Computed values

Task: estimate the r2SCAN result for La on a lattice site (La_{Ge}) in germanium.
Answer: d_min(La–Ge), q = +1 2.80 Å, La displacement from the ideal lattice site, charge state +1 1.28 Å, d_min(La–Ge), q = 0 2.82 Å, La displacement from the ideal lattice site, charge state 0 1.25 Å, d_min(La–Ge), q = -1 2.81 Å and La displacement from the ideal lattice site, charge state -1 1.24 Å

Task: estimate the DD-RSH-CAM result for substitutional La on the Si site (La_{Si}) in zinc-blende GeSi.
Answer: d_min(La–Ge), q = +1 2.80 Å, La displacement from the ideal lattice site, charge state +1 1.20 Å, d_min(La–Ge), q = 0 2.81 Å, La displacement from the ideal lattice site, charge state 0 1.21 Å, d_min(La–Ge), q = -1 2.82 Å and La displacement from the ideal lattice site, charge state -1 1.20 Å